Calculated properties

formula & case & functional & remark & result \\
\hline
(2×1)-reconstructed silicon (100) surface with one fluorine atom bonded to each dimer atom & one impact of a neutral 50 eV Ar atom, angle of incidence 75° (normal = 0°), 1.24 Å from F 1.5 Å above the top and 0.74 Å from F 1.5 Å above the top, 0 K, depth below the topmost host atom, negative for positions above it & r2SCAN molecular dynamics & one trajectory, not a mean & depth of the projectile at t = 98.2 fs -4.36 Å \\
clean (0001)-oriented ruthenium surface & one impact of a neutral 75 eV Ar atom, normal incidence, aimed 0.1 Å from the topmost Ru atom, impact parameters 0.10 Å to top-layer Ru and 1.48 Å to Ru lying 2.0 Å below the top, slab temperature 0 K, depth measured from the topmost host atom (negative above it) & r2SCAN molecular dynamics & one trajectory, not a mean & depth of the projectile at t = 0.7 fs -4.12 Å; depth of the projectile at t = 4.1 fs -3.47 Å; depth of the projectile at t = 7.5 fs -2.82 Å; depth of the projectile at t = 10.9 fs -2.17 Å; depth of the projectile at t = 14.5 fs -1.53 Å; depth of the projectile at t = 17.8 fs -1.11 Å \\
clean (110)-oriented tungsten surface & one impact of a neutral 50 eV Ar atom, angle to normal: 55°, impact parameters: 1.28 Å and 1.59 Å (two top-layer W atoms), slab temperature: 0 K, depth origin: topmost host atom, positive downward & r2SCAN molecular dynamics & one trajectory, not a mean & depth of the projectile at t = 0.8 fs -4.23 Å; depth of the projectile at t = 5 fs -3.86 Å; depth of the projectile at t = 9.2 fs -3.49 Å; depth of the projectile at t = 13.4 fs -3.11 Å; depth of the projectile at t = 17.6 fs -2.74 Å; depth of the projectile at t = 21.8 fs -2.37 Å \\
Cl-exchanged β-Si$_{3}$N$_{4}$(0001) (6.0 NH$_{2}$ and 6.0 NH per nm², 4.0 NH$_{2}$→Cl exchanges per nm²) & one impact of a neutral 25 eV Ar atom, normal incidence (θ = 0°), target point 0.1 Å from the highest Si atom, passing 0.53 Å from H 0.8 Å above the top and 0.93 Å from N at top level, slab held at 0 K, depth below the uppermost host atom (negative values above it) & r2SCAN molecular dynamics & one trajectory, not a mean & depth of the projectile at t = 1.2 fs -3.73 Å; depth of the projectile at t = 7.1 fs -3.08 Å; depth of the projectile at t = 13 fs -2.43 Å; depth of the projectile at t = 18.9 fs -1.81 Å; depth of the projectile at t = 24.8 fs -1.28 Å; depth of the projectile at t = 26.3 fs -1.16 Å \\
trimethylsilylated α-cristobalite SiO$_{2}$(101) (2.4 OSiMe3/nm², 2.4 OH/nm²) & one impact of a neutral 25 eV Ar atom, incident along the normal, on a line that passes 1.79 Å from H 0.4 Å above the top and 1.19 Å from H 0.1 Å below the top, slab at 0 K, depths below the host's highest atom, negative above it & r2SCAN molecular dynamics & one trajectory, not a mean & depth of the projectile at t = 1.2 fs -3.04 Å; depth of the projectile at t = 7.1 fs -2.39 Å; depth of the projectile at t = 13 fs -1.74 Å; depth of the projectile at t = 19 fs -1.11 Å; depth of the projectile at t = 25.1 fs -0.47 Å; depth of the projectile at t = 31.5 fs 0.16 Å \\
single layer of WS$_{2}$ & one impact of a neutral 15 eV Ar atom, 0° incidence, targeted 0.1 Å from the highest W, straight-line path 1.77 Å from one top-layer S atom and 1.80 Å from another, 0 K slab, z positive into the surface from the host's highest atom & r2SCAN molecular dynamics & one trajectory, not a mean & depth of the projectile at t = 1.3 fs -3.29 Å; depth of the projectile at t = 8.9 fs -2.64 Å; depth of the projectile at t = 16.7 fs -1.99 Å; depth of the projectile at t = 25.2 fs -1.35 Å; depth of the projectile at t = 31.6 fs -0.98 Å; depth of the projectile at t = 50.4 fs -0.70 Å \\
clean (111)-oriented copper surface & one impact of a neutral 75 eV Ar atom, impact along the surface normal, target point offset 0.1 Å from the center of the largest top-layer opening, initial lateral distances 1.36 and 1.47 Å to top Cu atoms, substrate temperature 0 K, depths referenced to the highest host atom, positive inward & r2SCAN molecular dynamics & one trajectory, not a mean & depth of the projectile at t = 0.7 fs -3.72 Å; depth of the projectile at t = 4.1 fs -3.07 Å; depth of the projectile at t = 7.5 fs -2.42 Å; depth of the projectile at t = 11 fs -1.77 Å; depth of the projectile at t = 14.5 fs -1.12 Å; depth of the projectile at t = 18.2 fs -0.48 Å \\